Calculated properties

1. wurtzite GaN (P63mc), Au on Ga's site, charge 0, spin 1, about Cs symmetry, nucleus: Ga with 4 N at 1.93 to 1.96 Å, 3.12 Å from the atom with the most spin, mean of 2 alike: r2SCAN on HSE06 geometries (remark: the ground state is unsure) quadrupole coupling eQVzz/h of ⁶⁹Ga 5.96 MHz, net spin on the atom (in its Voronoi cell) 0.004 electrons
2. amorphous In-Ga-Zn-O (In:Ga:Zn = 1:4:1), O atom (bonded to 1 In, 1 Ga and 1 Zn; 3.69 Å from the defect) at interstitial H (charge +1; as a hydroxyl; nearest metals Ga at 2.3 Å, In at 2.5 Å, In at 2.5 Å, Ga at 2.6 Å and Ga at 2.8 Å): r2SCAN (remark: such values missed their lab check; a learned potential made the glass) quadrupole coupling C_Q of ¹⁷O 4.79 MHz, field-gradient asymmetry η 0.89
3. IrSi (Pnma), free-standing 1.33 nm diameter [010] nanowire, 32 atoms per repeat, as Ir16Si16: r2SCAN density of states at the Fermi level 0.533 states/(eV atom)
4. 4H-carborundum, Sc-Ti pair (ScSi–TiSi), 4H polytype, charge 0, spin 1/2, on the quasi-cubic site of Si and the quasi-cubic site of Si, about C1 symmetry, nucleus: Sc with 4 C at 2.08 to 2.17 Å, part of the defect, 2.17 Å from the atom with the most spin: DD-PBE0 on HSE06 geometries (remark: not checked against measurements) quadrupole coupling eQVzz/h of ⁴⁵Sc -15.6 MHz
5. Si–Si oxidation reaction between the HO2⁻ anion and the SiF3–SiH(SiH3)2 molecular cluster model of silicon in water, 3 further explicit waters, etchant at 1 mol/L, a second alternative to the lowest path found, multistep oxidation: PBE0-D3(BJ)/SMD//B3LYP-D4 (remark: this method missed its lab check; rough, as a constrained structure stands in for a saddle) Gibbs energy barrier at 25 °C (largest rise from the reactants or any minimum reached first) 59.6 kJ/mol
6. gaseous TaH2Cl3, name: trichlorodihydridotantalum: binary-encounter-Bethe (BEB) theory on G0W0 levels//ωB97X-D3(BJ) (remark: not checked against measurements) peak total electron-impact ionization cross section 15.5 Å², electron energy at the peak of the ionization cross section 68 eV
7. α-cristobalite SiO2(101) surface with 4.9 Cl atoms per nm², recoil ejection of Si from the surface, momentum imparted along the outward normal to Si lying 3.37 Å below the uppermost atom and held to the surface by 4 Si-O bonds, 1.63 nm² surface cell at 0 K: RPBE on r2SCAN geometries (remark: not checked against measurements) frozen-atom removal energy (to take neutral Si far away with every atom frozen) 19.86 eV
8. F-doped GaN (P63mc, 2.78% of N sites substituted, 1.2×10²¹ cm⁻³), q = 0 dopants in a periodic supercell, undoped-host r2SCAN lattice parameters, site symmetry Cs, scalar-relativistic: LAK on r2SCAN geometries (remark: not checked against measurements; another form is close in energy, and other methods may prefer it; one dopant per cell can't show mixed charge states) number of free carriers per dopant in the host's bands 0.00